First-principles data

Formula	Case	Method	Remark	Result
hexagonal GaN	beryllium at an interstitial site adjacent to gallium-site iron, charge +2, spin 5/2, about Cs symmetry, nucleus: Ga with 4 N at 1.94 to 1.96 Å, 3.19 Å from the atom with the most spin, mean of 2 alike	HSE06	-	⁶⁹Ga quadrupolar coupling constant CQ 5.61 MHz; electric field gradient asymmetry parameter 0.71; atomic spin population (Voronoi partitioning) 0.009 electrons; l = 0 projected spin population in the atom's PAW sphere 0.002 electrons; p-orbital spin population in the atom's PAW sphere 0.005 electrons; Nd↑ − Nd↓ in the atom's PAW sphere 0.004 electrons
amorphous In-Ga-Zn oxide (In:Ga:Zn = 10:1:1)	O atom (bonded to 2 In and 1 Ga; 2.65 Å from the defect) at an O vacancy (charge +2; the missing O was bonded to 4 In; nearest metals In at 2.1 Å, In at 2.2 Å, In at 2.5 Å, In at 2.6 Å and Zn at 3.4 Å)	LAK on r2SCAN geometries	such values missed their lab check; a learned potential made the glass	oxygen-17 quadrupolar coupling C_Q 5.72 MHz